1. Rb2NaUSe4 (P2/m, #10): r²SCAN+rVV10 U–Se nearest-neighbor distance 2.67 Å, Na–Se nearest-neighbor distance 2.98 Å, Rb–Se nearest-neighbor distance 3.32 Å
2. LaZrSb2 (R-3m, #166): r²SCAN+rVV10 Zr–Sb nearest-neighbor distance 2.96 Å, La–Sb nearest-neighbor distance 3.20 Å